Simulation summary

GFN1-xTB (tight binding) predicts that B2NAs in P3m1 has a highest Γ-point phonon frequency of the simulation cell of 918.4 cm^-1.
PBEsol gives KGeI3 in R3m a highest Γ-point phonon frequency of the simulation cell of 165.5 cm^-1.
PBEsol predicts that ZnSnAsP in Cc has a highest Γ-point phonon frequency of the simulation cell of 331.3 cm^-1 and a mixing energy relative to ZnSnAs$_2$ and ZnSnP$_2$ in the I$\bar{4}$2d structure of 2.026 meV atom⁻¹.
SevenNet-0 (machine-learned potential) gives monoclinic In$_4$AgNi$_3$Co$_3$Pd in Pm a highest Γ-point phonon frequency of the simulation cell of 247.6 cm^-1.
LDA predicts that cubic InAgKCsBr$_6$ in F$\bar{4}$3m has a highest Γ-point phonon frequency of the simulation cell of 191.2 cm^-1.
LDA predicts that rhombohedral AsI$_3$ in R$\bar{3}$ has a highest Γ-point phonon frequency of the simulation cell of 207.9 cm^-1.
PBEsol gives GeTi2SnO8 in R3m a highest Γ-point phonon frequency of the simulation cell of 1015 cm^-1.
PBE+D3(BJ) predicts that monoclinic Sb$_4$SeS$_3$Te$_2$ in Pm has a highest Γ-point phonon frequency of the simulation cell of 249.6 cm^-1 and a mixing energy relative to Sb$_2$Se$_2$Te and Sb$_2$S$_2$Te in the R$\bar{3}$m structure of -0.540 meV atom⁻¹.
PET-OMat-S (machine-learned potential) predicts that orthorhombic VZrTi$_2$O$_8$ in C222 has a highest Γ-point phonon frequency of the simulation cell of 745.5 cm^-1.
PBEsol gives trigonal PbSr$_2$Cs$_3$Cl$_9$ in P$\bar{3}$m1 a highest Γ-point phonon frequency of the simulation cell of 271.3 cm^-1.
PBE gives cubic SiGe$_3$C$_4$ in P$\bar{4}$3m a highest Γ-point phonon frequency of the simulation cell of 758.7 cm^-1 and a mixing energy relative to SiC and GeC in the F$\bar{4}$3m structure of 6.031 meV atom⁻¹.
PBEsol gives Al2InGa3As6 in P31m a highest Γ-point phonon frequency of the simulation cell of 360.5 cm^-1 and a mixing energy relative to InGaAs$_2$ and AlGaAs$_2$ in the P3m1 structure of -4.734 meV atom⁻¹.